Calculated properties

clean (-111)-oriented monoclinic ZrO2 surface, surface Zr atom (bonded to 6 O, and to N of the adsorbate; 1.2 Å below the adsorbate-free surface's top heavy atom) beside reacted Ta(NtBu)(NEt2)3 (split into C12H29N3Ta (on O and Zr) and C4H10N (on Zr)), coverage 0.56 per nm² by r2SCAN ΔSCF on r2SCAN+rVV10 geometries (remark: its lab check passed, but had no case like this; other products may be lower; less sure for a transition metal in a compound) -> Zr 3d5/2 BE shift from the substrate signal -0.51 eV, initial-state term of ΔE_B(Zr 3d5/2) relative to the substrate line -0.40 eV, final-state (screening) contribution to the Zr 3d5/2 binding energy shift from the substrate line -0.11 eV